{"formula": "4H-SiC", "case": "chlorine–fluorine defect pair (Cl_C–Fᵢ), 4H polytype, charge +1, spin 1/2, on the hexagonal site of C, about C1 symmetry, nucleus: Cl with 4 Si at 2.06 to 2.55 Å and 1 F at 2.18 Å, part of the defect, 2.55 Å from the atom with the most spin", "xc": "HSE", "remark": "the isotropic part lacks core polarization; in a test radical the isotropic part was over 25% off the all-electron value", "³⁵Cl A-tensor eigenvalue with the smallest absolute value [MHz]": 67.0, "intermediate-magnitude principal value of the ³⁵Cl hyperfine tensor [MHz]": 67.9, "largest-magnitude principal value of the ³⁵Cl hyperfine tensor [MHz]": 74.9}